DFT results

compound & symmetry & method & result & observed \\
\hline
2H-NbSe$_2$ & - & r2SCAN+rVV10 & B$_0$ 45 GPa & bulk modulus = 41 GPa \\
Bi2CuO3(SO4) & C2/c & r2SCAN+U & Cu-site μ$_{spin}$ magnitude (incl. SOC) 0.69 Bohr magnetons & - \\
TiVAu & P4/nmm & r²SCAN & magnitude of the V quadrupole coupling constant 0.883 MHz; V NQR frequency ν$_{NQR}$ (highest line) 0.189 MHz & - \\
MgTc$_2$O$_8$ & P-3m1 & HSE & calculated minimum vertical gap between the valence and conduction bands 4.67 eV; calculated band gap including spin-orbit coupling 4.65 eV & - \\
Li$_3$IO$_4$ & Pmn2$_1$ & r2SCAN shifted to the HSE06 gap & absorption threshold for vertical transitions at α = 1 μm⁻¹ 4.87 eV; calculated blueshift of the absorption onset from the bandgap 0.19 eV; absorption threshold for vertical transitions at α = 10 μm⁻¹ 4.89 eV; direct absorption coefficient at 589 nm 0.00 per μm; theoretical maximum power conversion efficiency of a 0.5 μm thick solar cell from direct absorption 0.0 % & - \\
Y$_6$PaO$_{12}$ & R-3 & r²SCAN & oxygen 2p occupation number per atom 4.8; centroid of the occupied O 2p PDOS (E$_F$ = 0) -1.69 eV & - \\
CaFeSnF$_6$ & P4$_2$nm & r2SCAN+U & fluorine 2p occupation number per atom 5.7; VBM-referenced center of mass of the occupied F 2p partial DOS -4.92 eV & - \\
RaPdCl$_5$ & Immm & r2SCAN+rVV10 & electron effective mass parallel to the layers 0.11 m_e; DOS effective mass m$_d$* of the conduction band 1.0 m_e; N$_C$ (300 K) 2.6e+19 cm⁻³; energy offset of the next same-spin conduction band 0.83 eV; effective mass of a hole (m*$_h$) 0.13 m_e; in-plane hole effective mass 0.086 m_e & - \\
C$_{11}$H$_{16}$N$_2$O$_3$ & P-1 & r2SCAN+rVV10 & E$_{form}$ -0.22 eV atom⁻¹ & - \\
WTeSe$_3$Br & P-1 & r2SCAN+rVV10 & calculated lowest direct bandgap including spin-orbit interaction 1.53 eV & - \\
ZnV2O2F8 & P-1 & r2SCAN+rVV10 & elastic tensor component C$_{44}$ 11.9 GPa; elastic tensor component C$_{55}$ 6.0 GPa; elastic tensor component C$_{66}$ 32.2 GPa; elastic tensor component C$_{14}$ 3.3 GPa; elastic tensor component C$_{15}$ 0.4 GPa; elastic tensor component C$_{16}$ -7.4 GPa & - \\
Sr$_4$AgGa$_3$ & Pmm2 & r²SCAN & intensity reflection coefficient at 450 nm 48 %; intensity reflection coefficient at 550 nm 46 %; intensity reflection coefficient at 633 nm 49 %; intensity reflection coefficient at 650 nm 50 % & - \\